Relaxed structures from a DFT study of these cases:
- bis(acetylacetonato)dioxomolybdenum adsorbed on bare Pt(111)
- the reaction MoO2(acac)2 → C10H13MoO6* + H* (by C-H scission; MoO2(acac)2 = bis(acetylacetonato)dioxomolybdenum) on bare Pt(111)
- the reaction MoO2(acac)2 → MoO(acac)2* + O* (MoO2(acac)2 = bis(acetylacetonato)dioxomolybdenum) on bare Pt(111)
- the reaction MoO2(acac)2 → MoO2(acac)* + acac* (MoO2(acac)2 = bis(acetylacetonato)dioxomolybdenum) on bare Pt(111)

They can include metastable forms and reference structures, such as a clean host or a free molecule. Learned potentials proposed many of the starting structures, and made any amorphous part.

A molecule (C10H14MoO6), relaxed in r2SCAN+rVV10:
31
C10H14MoO6
Mo -0.118 0.018 -2.068
O -0.111 -1.32 -3.102
O -0.239 1.372 -3.075
C -0.613 2.383 1.763
C -0.991 1.498 0.613
O -0.125 1.341 -0.285
C -2.274 0.91 0.575
C -2.735 0.155 -0.487
C -4.135 -0.368 -0.516
O -2.043 -0.157 -1.529
H -0.406 3.385 1.384
H 0.314 2.013 2.205
H -1.388 2.438 2.525
H -2.954 1.104 1.391
H -4.106 -1.457 -0.589
H -4.7 -0.074 0.365
H -4.636 -0.002 -1.413
C 0.804 -2.404 1.647
C 1.052 -1.504 0.472
O 0.09 -1.332 -0.318
C 2.324 -0.918 0.297
C 2.663 -0.146 -0.798
C 4.053 0.371 -0.98
O 1.857 0.188 -1.747
H 0.526 -3.394 1.28
H 1.667 -2.488 2.303
H -0.051 -2.023 2.209
H 3.093 -1.128 1.025
H 4.713 0.068 -0.171
H 4.449 0.011 -1.932
H 4.022 1.461 -1.043

A slab (C10H14MoO6Pt100), relaxed in r2SCAN+rVV10 with the first 50 atoms held:
131
Lattice="13.878 0 0 -6.939 12.0187 0 0 0 30" pbc="T T F"
Pt 0 1.602 6
Pt 2.776 1.602 6
Pt 5.551 1.602 6
Pt 8.327 1.602 6
Pt 11.102 1.602 6
Pt -1.388 4.006 6
Pt 1.388 4.006 6
Pt 4.163 4.006 6
Pt 6.939 4.006 6
Pt 9.715 4.006 6
Pt -2.776 6.41 6
Pt 0 6.41 6
Pt 2.776 6.41 6
Pt 5.551 6.41 6
Pt 8.327 6.41 6
Pt -4.163 8.814 6
Pt -1.388 8.814 6
Pt 1.388 8.814 6
Pt 4.163 8.814 6
Pt 6.939 8.814 6
Pt -5.551 11.217 6
Pt -2.776 11.217 6
Pt 0 11.217 6
Pt 2.776 11.217 6
Pt 5.551 11.217 6
Pt 1.388 0.801 8.266
Pt 4.163 0.801 8.266
Pt 6.939 0.801 8.266
Pt 9.715 0.801 8.266
Pt 12.49 0.801 8.266
Pt 0 3.205 8.266
Pt 2.776 3.205 8.266
Pt 5.551 3.205 8.266
Pt 8.327 3.205 8.266
Pt 11.102 3.205 8.266
Pt -1.388 5.609 8.266
Pt 1.388 5.609 8.266
Pt 4.163 5.609 8.266
Pt 6.939 5.609 8.266
Pt 9.715 5.609 8.266
Pt -2.776 8.012 8.266
Pt 0 8.012 8.266
Pt 2.776 8.012 8.266
Pt 5.551 8.012 8.266
Pt 8.327 8.012 8.266
Pt -4.163 10.416 8.266
Pt -1.388 10.416 8.266
Pt 1.388 10.416 8.266
Pt 4.163 10.416 8.266
Pt 6.939 10.416 8.266
Pt 2.762 0.002 10.524
Pt 5.552 0.019 10.489
Pt 8.328 0.014 10.497
Pt 11.109 0.026 10.505
Pt -1.395 2.429 10.502
Pt 1.374 2.41 10.508
Pt 4.158 2.414 10.502
Pt 6.944 2.411 10.51
Pt 9.725 2.428 10.507
Pt -0.008 4.82 10.504
Pt 2.771 4.816 10.511
Pt 5.543 4.811 10.509
Pt 8.317 4.801 10.501
Pt 1.383 7.224 10.504
Pt 4.152 7.229 10.507
Pt 6.919 7.217 10.497
Pt 9.706 7.198 10.504
Pt -5.531 9.604 10.534
Pt 2.756 9.639 10.499
Pt 5.539 9.637 10.498
Pt -2.78 4.862 10.558
Pt -1.4 7.229 10.55
Pt -2.774 9.607 10.561
Pt -0.038 9.61 10.555
Pt -6.912 12.002 10.574
Pt -2.74 11.281 12.74
Pt 5.551 1.644 12.793
Pt 8.331 1.641 12.792
Pt 11.089 1.647 12.8
Pt -0.039 1.665 12.791
Pt 2.773 1.659 12.774
Pt 1.377 4.029 12.791
Pt 4.151 4.028 12.801
Pt 6.918 4.017 12.802
Pt 9.699 4.039 12.798
Pt -1.41 4.054 12.803
Pt 0.025 6.414 12.767
Pt 2.768 6.427 12.799
Pt 5.504 6.411 12.799
Pt 8.248 6.386 12.757
Pt -4.268 8.795 12.776
Pt 1.417 8.843 12.793
Pt 4.132 8.842 12.785
Pt 6.844 8.812 12.77
Pt 0.026 11.28 12.775
Pt 2.765 11.258 12.796
Pt 5.494 11.252 12.801
Pt -2.806 6.484 12.942
Pt -1.332 8.864 12.941
Pt -5.59 11.263 12.875
O -4.059 8.2 14.842
O -5.15 10.976 14.812
C -2.935 7.386 14.861
C -1.682 8.197 14.947
H 5.374 7.278 15.214
H -0.792 7.607 15.17
H -2.242 5.485 15.601
C -1.662 9.479 15.606
H 0.489 9.567 15.563
H 9.884 5.728 15.731
H -0.333 11.14 15.7
C -3.022 6.216 15.821
H 4.846 8.789 15.93
O 7.354 9.035 15.96
O -2.694 10.121 16.004
C -0.359 10.091 16.002
Mo -4.705 9.867 16.116
C 5.344 7.846 16.161
C 6.742 8.087 16.597
H -2.883 6.579 16.843
H 4.779 7.269 16.889
H -0.298 10.064 17.095
O -4.409 8.281 17.492
O -4.87 10.842 17.472
C 7.324 7.317 17.591
C 8.661 7.44 17.991
H 6.715 6.562 18.066
H 9.65 5.649 18.543
C 9.211 6.522 19.036
H -3.878 7.023 19.594
H 8.433 6.169 19.709

A slab (C10H14MoO6Pt100), relaxed in r2SCAN+rVV10 with the first 50 atoms held:
131
Lattice="13.878 0 0 -6.939 12.0187 0 0 0 30" pbc="T T F"
Pt 0 1.602 6
Pt 2.776 1.602 6
Pt 5.551 1.602 6
Pt 8.327 1.602 6
Pt 11.102 1.602 6
Pt -1.388 4.006 6
Pt 1.388 4.006 6
Pt 4.163 4.006 6
Pt 6.939 4.006 6
Pt 9.715 4.006 6
Pt -2.776 6.41 6
Pt 0 6.41 6
Pt 2.776 6.41 6
Pt 5.551 6.41 6
Pt 8.327 6.41 6
Pt -4.163 8.814 6
Pt -1.388 8.814 6
Pt 1.388 8.814 6
Pt 4.163 8.814 6
Pt 6.939 8.814 6
Pt -5.551 11.217 6
Pt -2.776 11.217 6
Pt 0 11.217 6
Pt 2.776 11.217 6
Pt 5.551 11.217 6
Pt 1.388 0.801 8.266
Pt 4.163 0.801 8.266
Pt 6.939 0.801 8.266
Pt 9.715 0.801 8.266
Pt 12.49 0.801 8.266
Pt 0 3.205 8.266
Pt 2.776 3.205 8.266
Pt 5.551 3.205 8.266
Pt 8.327 3.205 8.266
Pt 11.102 3.205 8.266
Pt -1.388 5.609 8.266
Pt 1.388 5.609 8.266
Pt 4.163 5.609 8.266
Pt 6.939 5.609 8.266
Pt 9.715 5.609 8.266
Pt -2.776 8.012 8.266
Pt 0 8.012 8.266
Pt 2.776 8.012 8.266
Pt 5.551 8.012 8.266
Pt 8.327 8.012 8.266
Pt -4.163 10.416 8.266
Pt -1.388 10.416 8.266
Pt 1.388 10.416 8.266
Pt 4.163 10.416 8.266
Pt 6.939 10.416 8.266
Pt 0.005 0.012 10.501
Pt -1.374 2.405 10.506
Pt 4.17 2.41 10.516
Pt 6.946 2.425 10.546
Pt 9.721 2.393 10.491
Pt -2.757 4.806 10.489
Pt 8.314 4.81 10.539
Pt -1.415 7.201 10.481
Pt 1.406 7.208 10.51
Pt 6.91 7.19 10.525
Pt -2.82 9.584 10.494
Pt -0.032 9.6 10.491
Pt 2.77 9.601 10.49
Pt 5.537 9.601 10.497
Pt 8.304 9.606 10.501
Pt -4.174 12.016 10.484
Pt -1.402 12.004 10.49
Pt 1.371 12.005 10.489
Pt 4.162 12.009 10.5
Pt 1.401 2.459 10.574
Pt 0.044 4.801 10.556
Pt 2.793 4.819 10.565
Pt 5.56 4.774 10.608
Pt 4.175 7.159 10.607
Pt 9.649 7.177 10.555
Pt 2.783 1.51 12.743
Pt 9.792 3.966 12.725
Pt -0.103 6.452 12.728
Pt 5.566 1.519 12.771
Pt 8.374 1.509 12.767
Pt 0.001 1.582 12.788
Pt 11.136 1.574 12.787
Pt -1.375 3.998 12.789
Pt 4.237 3.973 12.828
Pt -2.839 6.402 12.791
Pt -4.217 8.791 12.798
Pt -1.455 8.812 12.78
Pt 6.898 8.841 12.776
Pt 1.321 8.867 12.754
Pt 4.115 8.867 12.796
Pt -5.573 11.194 12.789
Pt -2.799 11.168 12.78
Pt -0.027 11.195 12.788
Pt 2.772 11.208 12.782
Pt 5.544 11.215 12.785
Pt 8.217 6.405 12.946
Pt 5.448 6.461 12.879
Pt 7.065 3.862 12.95
Pt 1.437 4.024 13.019
Pt 2.661 6.517 12.963
O 3.789 3.899 14.879
H 8.815 4.29 14.937
C 7.737 4.482 14.89
C 7.411 5.94 14.873
O 6.044 6.157 14.859
C 2.46 3.749 15.038
C 1.636 4.913 15.002
C 2.217 6.305 15
H 0.253 7.234 15.157
H 2.545 1.625 15.304
H 8.516 2.004 15.405
H 0.641 4.829 15.432
H 1.623 8.344 15.41
O 3.433 6.493 15.622
C 1.257 7.329 15.58
H 0.959 2.344 15.682
C 2.037 2.495 15.734
C 7.032 3.539 15.722
H 7.905 7.875 15.663
H 6.876 1.419 15.781
H 9.226 6.689 15.769
C 8.147 6.828 15.852
C 7.617 2.192 15.993
O 5.974 3.802 16.363
Mo 4.655 5.355 16.519
H 1.205 7.159 16.662
H 2.351 2.589 16.779
H 7.821 6.58 16.868
H 7.849 2.139 17.061
O 3.584 4.523 17.536
O 5.531 6.358 17.557

A slab (C10H14MoO6Pt100), relaxed in r2SCAN+rVV10 with the first 50 atoms held:
131
Lattice="13.878 0 0 -6.939 12.0187 0 0 0 30" pbc="T T F"
Pt 0 1.602 6
Pt 2.776 1.602 6
Pt 5.551 1.602 6
Pt 8.327 1.602 6
Pt 11.102 1.602 6
Pt -1.388 4.006 6
Pt 1.388 4.006 6
Pt 4.163 4.006 6
Pt 6.939 4.006 6
Pt 9.715 4.006 6
Pt -2.776 6.41 6
Pt 0 6.41 6
Pt 2.776 6.41 6
Pt 5.551 6.41 6
Pt 8.327 6.41 6
Pt -4.163 8.814 6
Pt -1.388 8.814 6
Pt 1.388 8.814 6
Pt 4.163 8.814 6
Pt 6.939 8.814 6
Pt -5.551 11.217 6
Pt -2.776 11.217 6
Pt 0 11.217 6
Pt 2.776 11.217 6
Pt 5.551 11.217 6
Pt 1.388 0.801 8.266
Pt 4.163 0.801 8.266
Pt 6.939 0.801 8.266
Pt 9.715 0.801 8.266
Pt 12.49 0.801 8.266
Pt 0 3.205 8.266
Pt 2.776 3.205 8.266
Pt 5.551 3.205 8.266
Pt 8.327 3.205 8.266
Pt 11.102 3.205 8.266
Pt -1.388 5.609 8.266
Pt 1.388 5.609 8.266
Pt 4.163 5.609 8.266
Pt 6.939 5.609 8.266
Pt 9.715 5.609 8.266
Pt -2.776 8.012 8.266
Pt 0 8.012 8.266
Pt 2.776 8.012 8.266
Pt 5.551 8.012 8.266
Pt 8.327 8.012 8.266
Pt -4.163 10.416 8.266
Pt -1.388 10.416 8.266
Pt 1.388 10.416 8.266
Pt 4.163 10.416 8.266
Pt 6.939 10.416 8.266
Pt 2.77 -0.001 10.499
Pt 8.334 -0.001 10.509
Pt -1.388 2.403 10.496
Pt 1.393 2.431 10.54
Pt 4.172 2.399 10.505
Pt 6.944 2.403 10.511
Pt 9.713 2.403 10.508
Pt -2.768 4.802 10.506
Pt 5.553 4.808 10.503
Pt 8.33 4.812 10.509
Pt -4.16 7.21 10.504
Pt -1.373 7.195 10.519
Pt 1.388 7.203 10.53
Pt 4.163 7.201 10.503
Pt 6.941 7.211 10.511
Pt -2.785 9.611 10.496
Pt 0.004 9.615 10.504
Pt 2.791 9.614 10.499
Pt 5.562 9.605 10.509
Pt 8.324 9.61 10.512
Pt -6.932 12.016 10.498
Pt -1.388 12.014 10.509
Pt 4.173 12.012 10.508
Pt 0.03 4.809 10.603
Pt 2.76 4.79 10.565
Pt 0 1.568 12.744
Pt 2.812 1.558 12.775
Pt 5.575 1.59 12.797
Pt 8.337 1.595 12.799
Pt 11.097 1.583 12.787
Pt -1.42 3.971 12.778
Pt 4.217 3.989 12.777
Pt 6.961 3.997 12.798
Pt 9.707 3.994 12.801
Pt -2.808 6.401 12.777
Pt -0.001 6.416 12.83
Pt 2.83 6.421 12.788
Pt 5.574 6.406 12.798
Pt 8.325 6.405 12.797
Pt -4.166 8.808 12.798
Pt 1.422 8.849 12.763
Pt 4.187 8.814 12.795
Pt 6.95 8.807 12.806
Pt -1.409 8.853 12.756
Pt -5.542 11.201 12.795
Pt -2.768 11.211 12.791
Pt 0.013 11.222 12.792
Pt 2.791 11.219 12.794
Pt 5.559 11.197 12.79
Pt 1.438 3.965 13.031
O -0.08 6.732 14.784
H 2.156 2.712 15.163
C 1.537 3.608 15.226
H 0.305 1.209 15.275
H 9.326 5.533 15.348
H 4.167 3.88 15.412
H 12.537 1.826 15.625
C 0.165 3.343 15.651
H 4.119 5.635 15.709
C -0.28 1.929 15.852
C 2.225 4.686 15.886
O -0.61 4.252 16.003
C 3.71 4.67 16.012
H 9.207 7.129 16.052
C 9.349 6.077 16.306
O -2.229 6.499 16.33
O 1.64 5.622 16.523
Mo -0.23 6.398 16.497
H -0.138 1.708 16.918
H 8.541 5.715 16.938
C -3.191 5.872 16.916
H 3.957 4.525 17.069
O 0.158 7.843 17.26
C 10.867 5.054 18.028
O -0.705 5.459 18.292
H 9.999 4.56 18.439
C -1.787 4.901 18.679
H -0.985 3.245 19.724
C -1.675 4.07 19.915
H 11.244 3.67 20.232
H -1.238 4.669 20.715

A slab (C10H14MoO6Pt100), relaxed in r2SCAN+rVV10 with the first 50 atoms held:
131
Lattice="13.878 0 0 -6.939 12.0187 0 0 0 30" pbc="T T F"
Pt 0 1.602 6
Pt 2.776 1.602 6
Pt 5.551 1.602 6
Pt 8.327 1.602 6
Pt 11.102 1.602 6
Pt -1.388 4.006 6
Pt 1.388 4.006 6
Pt 4.163 4.006 6
Pt 6.939 4.006 6
Pt 9.715 4.006 6
Pt -2.776 6.41 6
Pt 0 6.41 6
Pt 2.776 6.41 6
Pt 5.551 6.41 6
Pt 8.327 6.41 6
Pt -4.163 8.814 6
Pt -1.388 8.814 6
Pt 1.388 8.814 6
Pt 4.163 8.814 6
Pt 6.939 8.814 6
Pt -5.551 11.217 6
Pt -2.776 11.217 6
Pt 0 11.217 6
Pt 2.776 11.217 6
Pt 5.551 11.217 6
Pt 1.388 0.801 8.266
Pt 4.163 0.801 8.266
Pt 6.939 0.801 8.266
Pt 9.715 0.801 8.266
Pt 12.49 0.801 8.266
Pt 0 3.205 8.266
Pt 2.776 3.205 8.266
Pt 5.551 3.205 8.266
Pt 8.327 3.205 8.266
Pt 11.102 3.205 8.266
Pt -1.388 5.609 8.266
Pt 1.388 5.609 8.266
Pt 4.163 5.609 8.266
Pt 6.939 5.609 8.266
Pt 9.715 5.609 8.266
Pt -2.776 8.012 8.266
Pt 0 8.012 8.266
Pt 2.776 8.012 8.266
Pt 5.551 8.012 8.266
Pt 8.327 8.012 8.266
Pt -4.163 10.416 8.266
Pt -1.388 10.416 8.266
Pt 1.388 10.416 8.266
Pt 4.163 10.416 8.266
Pt 6.939 10.416 8.266
Pt 5.559 0.005 10.505
Pt 8.337 0.003 10.512
Pt -1.381 2.401 10.504
Pt 1.39 2.401 10.503
Pt 4.169 2.402 10.512
Pt 6.947 2.406 10.512
Pt 9.72 2.4 10.513
Pt 0.004 4.819 10.538
Pt 2.784 4.806 10.51
Pt 5.559 4.811 10.513
Pt 8.33 4.808 10.512
Pt 11.103 4.801 10.508
Pt -4.163 7.211 10.499
Pt -1.379 7.209 10.534
Pt 1.377 7.203 10.544
Pt 4.169 7.215 10.505
Pt 6.943 7.218 10.512
Pt -5.55 9.616 10.515
Pt -2.774 9.613 10.503
Pt 0.007 9.621 10.512
Pt 2.783 9.614 10.504
Pt 5.558 9.616 10.514
Pt -6.937 12.017 10.511
Pt -4.166 12.017 10.505
Pt 4.173 12.016 10.511
Pt 0.012 1.595 12.795
Pt 2.791 1.597 12.791
Pt 5.571 1.612 12.797
Pt 8.339 1.609 12.804
Pt 11.111 1.596 12.797
Pt -1.395 3.977 12.779
Pt 1.42 3.975 12.776
Pt 4.186 4.003 12.796
Pt 6.952 4.006 12.802
Pt 9.717 4 12.803
Pt -2.806 6.401 12.768
Pt 2.829 6.41 12.781
Pt 5.574 6.412 12.799
Pt 8.325 6.409 12.796
Pt -4.16 8.807 12.794
Pt -1.383 8.848 12.78
Pt 1.423 8.846 12.788
Pt 4.185 8.818 12.8
Pt 6.95 8.817 12.807
Pt -5.543 11.216 12.796
Pt -2.764 11.238 12.768
Pt 0.018 11.235 12.799
Pt 2.795 11.229 12.796
Pt 5.566 11.216 12.801
Pt 0.025 6.417 12.85
O -0.086 6.398 14.837
H 1.854 10.709 15.289
H -2.606 10.996 15.281
H 9.538 4.82 15.539
O -1.639 8.684 15.678
H -4.299 10.565 15.685
C -2.866 8.955 15.862
C -3.251 10.396 15.933
C -3.841 7.953 16.044
H 8.992 8.23 16.008
H 3.061 9.716 16.08
H 8.319 5.955 16.155
C 9.319 5.558 16.322
C -3.523 6.624 16.267
O 0.955 8.352 16.339
C 2.188 10.34 16.273
O -2.314 6.203 16.491
Mo -0.485 6.959 16.455
C 1.085 9.529 16.85
H 2.446 11.193 16.896
H -3.076 10.737 16.961
H 9.371 5.036 17.28
O 0.23 5.821 17.465
C 0.269 10.029 17.858
O -1.034 8.087 18.151
H 0.466 11.027 18.22
C -0.723 9.273 18.491
H -2.538 9.668 19.518
C -1.468 9.825 19.665
H -1.263 10.88 19.827
H -1.186 9.262 20.558

A slab (C10H14MoO6Pt100), relaxed in r2SCAN+rVV10 with the first 50 atoms held:
131
Lattice="13.878 0 0 -6.939 12.0187 0 0 0 30" pbc="T T F"
Pt 0 1.602 6
Pt 2.776 1.602 6
Pt 5.551 1.602 6
Pt 8.327 1.602 6
Pt 11.102 1.602 6
Pt -1.388 4.006 6
Pt 1.388 4.006 6
Pt 4.163 4.006 6
Pt 6.939 4.006 6
Pt 9.715 4.006 6
Pt -2.776 6.41 6
Pt 0 6.41 6
Pt 2.776 6.41 6
Pt 5.551 6.41 6
Pt 8.327 6.41 6
Pt -4.163 8.814 6
Pt -1.388 8.814 6
Pt 1.388 8.814 6
Pt 4.163 8.814 6
Pt 6.939 8.814 6
Pt -5.551 11.217 6
Pt -2.776 11.217 6
Pt 0 11.217 6
Pt 2.776 11.217 6
Pt 5.551 11.217 6
Pt 1.388 0.801 8.266
Pt 4.163 0.801 8.266
Pt 6.939 0.801 8.266
Pt 9.715 0.801 8.266
Pt 12.49 0.801 8.266
Pt 0 3.205 8.266
Pt 2.776 3.205 8.266
Pt 5.551 3.205 8.266
Pt 8.327 3.205 8.266
Pt 11.102 3.205 8.266
Pt -1.388 5.609 8.266
Pt 1.388 5.609 8.266
Pt 4.163 5.609 8.266
Pt 6.939 5.609 8.266
Pt 9.715 5.609 8.266
Pt -2.776 8.012 8.266
Pt 0 8.012 8.266
Pt 2.776 8.012 8.266
Pt 5.551 8.012 8.266
Pt 8.327 8.012 8.266
Pt -4.163 10.416 8.266
Pt -1.388 10.416 8.266
Pt 1.388 10.416 8.266
Pt 4.163 10.416 8.266
Pt 6.939 10.416 8.266
Pt -1.378 2.403 10.504
Pt 1.407 2.391 10.494
Pt 4.167 2.393 10.493
Pt 6.923 2.386 10.495
Pt 9.704 2.393 10.499
Pt -2.77 4.801 10.505
Pt 0.008 4.807 10.504
Pt 2.789 4.822 10.519
Pt 5.557 4.836 10.53
Pt 8.329 4.794 10.489
Pt -4.152 7.214 10.491
Pt -1.38 7.219 10.496
Pt 1.414 7.207 10.54
Pt 6.938 7.227 10.547
Pt -2.783 9.612 10.503
Pt 0.02 9.606 10.5
Pt -6.929 12.01 10.492
Pt -4.169 11.988 10.508
Pt -1.398 11.997 10.509
Pt 1.381 12.003 10.493
Pt 4.164 12.017 10.492
Pt 4.174 7.231 10.615
Pt 2.818 9.593 10.557
Pt 5.546 9.591 10.57
Pt 8.281 9.585 10.573
Pt 8.394 6.345 12.726
Pt 5.572 11.285 12.732
Pt 0.016 1.6 12.782
Pt 2.783 1.567 12.792
Pt 5.555 1.559 12.797
Pt 8.328 1.588 12.789
Pt 11.105 1.62 12.775
Pt 4.178 3.916 12.769
Pt 6.978 3.929 12.78
Pt -1.375 4 12.793
Pt 1.379 3.956 12.759
Pt 9.741 3.975 12.791
Pt 5.587 6.303 12.827
Pt -2.755 6.395 12.783
Pt -0.022 6.405 12.771
Pt 2.778 6.389 12.827
Pt -4.147 8.797 12.781
Pt -1.382 8.809 12.787
Pt 1.373 8.842 12.797
Pt -5.536 11.205 12.802
Pt -2.78 11.191 12.806
Pt -0.016 11.211 12.797
Pt 2.734 11.26 12.768
Pt 6.89 8.778 13.002
Pt 4.126 8.946 13.067
O 2.804 6.235 14.805
O 5.849 6.637 14.937
C 6.163 8.999 15.016
C 6.67 7.668 15.091
C 4.675 9.237 15.096
H 4.897 11.405 15.096
H 5.867 2.4 15.229
H 8.418 6.442 15.317
H 6.781 9.786 15.444
H 8.714 8.187 15.541
H 3.267 10.828 15.507
C 4.333 10.624 15.618
C 8.004 7.378 15.706
O 4.031 8.341 15.919
H 4.383 2.031 16.086
O 4.427 4.558 16.068
C 5.389 2.43 16.223
Mo 3.836 6.485 16.22
C 5.327 3.849 16.66
H 4.588 10.656 16.683
H 7.849 7.256 16.783
H 5.967 1.81 16.904
O 2.753 6.4 17.5
C 6.194 4.342 17.627
O 5.437 6.577 17.595
H 6.895 3.654 18.076
C 6.188 5.667 18.073
H 7.42 7.103 19.064
C 7.075 6.08 19.205
H 7.92 5.407 19.331
H 6.482 6.065 20.124

A slab (C10H14MoO6Pt100), relaxed in r2SCAN+rVV10 with the first 50 atoms held:
131
Lattice="13.878 0 0 -6.939 12.0187 0 0 0 30" pbc="T T F"
Pt 0 1.602 6
Pt 2.776 1.602 6
Pt 5.551 1.602 6
Pt 8.327 1.602 6
Pt 11.102 1.602 6
Pt -1.388 4.006 6
Pt 1.388 4.006 6
Pt 4.163 4.006 6
Pt 6.939 4.006 6
Pt 9.715 4.006 6
Pt -2.776 6.41 6
Pt 0 6.41 6
Pt 2.776 6.41 6
Pt 5.551 6.41 6
Pt 8.327 6.41 6
Pt -4.163 8.814 6
Pt -1.388 8.814 6
Pt 1.388 8.814 6
Pt 4.163 8.814 6
Pt 6.939 8.814 6
Pt -5.551 11.217 6
Pt -2.776 11.217 6
Pt 0 11.217 6
Pt 2.776 11.217 6
Pt 5.551 11.217 6
Pt 1.388 0.801 8.266
Pt 4.163 0.801 8.266
Pt 6.939 0.801 8.266
Pt 9.715 0.801 8.266
Pt 12.49 0.801 8.266
Pt 0 3.205 8.266
Pt 2.776 3.205 8.266
Pt 5.551 3.205 8.266
Pt 8.327 3.205 8.266
Pt 11.102 3.205 8.266
Pt -1.388 5.609 8.266
Pt 1.388 5.609 8.266
Pt 4.163 5.609 8.266
Pt 6.939 5.609 8.266
Pt 9.715 5.609 8.266
Pt -2.776 8.012 8.266
Pt 0 8.012 8.266
Pt 2.776 8.012 8.266
Pt 5.551 8.012 8.266
Pt 8.327 8.012 8.266
Pt -4.163 10.416 8.266
Pt -1.388 10.416 8.266
Pt 1.388 10.416 8.266
Pt 4.163 10.416 8.266
Pt 6.939 10.416 8.266
Pt 2.776 0.003 10.511
Pt 5.551 0.004 10.51
Pt 1.39 2.406 10.501
Pt 4.164 2.415 10.508
Pt 6.936 2.407 10.497
Pt 9.734 2.39 10.526
Pt 12.473 2.387 10.536
Pt -2.77 4.809 10.517
Pt 0.012 4.807 10.498
Pt 2.783 4.818 10.511
Pt 5.542 4.822 10.509
Pt 8.314 4.812 10.492
Pt -1.395 7.203 10.546
Pt 1.395 7.218 10.501
Pt 4.163 7.23 10.512
Pt 6.934 7.221 10.502
Pt -2.775 9.618 10.512
Pt 0.001 9.611 10.503
Pt 2.782 9.625 10.508
Pt 5.548 9.628 10.512
Pt 8.328 9.609 10.505
Pt 1.392 12.008 10.501
Pt 6.938 12.012 10.507
Pt 11.105 0.022 10.563
Pt -4.14 7.201 10.554
Pt 8.292 1.603 12.743
Pt -1.32 3.997 12.75
Pt 9.659 4.019 12.727
Pt 0.049 1.593 12.765
Pt 2.798 1.606 12.797
Pt 5.539 1.607 12.797
Pt 1.42 4.012 12.796
Pt 4.164 4.013 12.805
Pt 6.906 4.013 12.792
Pt 0.05 6.421 12.775
Pt 2.793 6.423 12.799
Pt 5.535 6.423 12.803
Pt 8.273 6.428 12.783
Pt -1.372 8.842 12.786
Pt 1.396 8.822 12.792
Pt 4.166 8.831 12.804
Pt 6.935 8.825 12.799
Pt -4.178 8.851 12.794
Pt -5.544 11.225 12.795
Pt -2.77 11.224 12.799
Pt 0.002 11.223 12.79
Pt 2.775 11.216 12.796
Pt 5.562 11.215 12.808
Pt -2.795 6.411 12.857
Pt 11.118 1.641 12.985
O -2.721 6.011 14.817
C 11.075 1.775 15.212
H 6.473 6.229 15.281
H 11.181 0.705 15.387
H 8.754 0.401 15.458
H -0.309 0.894 15.466
C 9.75 2.32 15.454
O 9.546 3.56 15.459
H 7.671 1.826 15.574
H 0.444 2.505 15.641
C 12.195 2.533 15.711
C 8.638 1.409 15.858
C -0.376 1.862 15.963
O -1.761 3.735 16.13
H 6.968 7.627 16.209
Mo 10.776 5.226 16.346
O 8.978 6.101 16.318
C 6.69 6.577 16.306
C 7.832 5.785 16.825
H 5.793 6.463 16.91
H 8.673 1.347 16.955
H -0.279 1.727 17.047
O -2.23 6.125 17.461
C 7.653 4.786 17.774
O 9.916 4.147 17.954
H 6.653 4.616 18.145
C 8.704 4.047 18.329
H 9.055 2.209 19.352
H 7.393 2.841 19.543
C 8.445 3.106 19.463
H 8.755 3.59 20.393
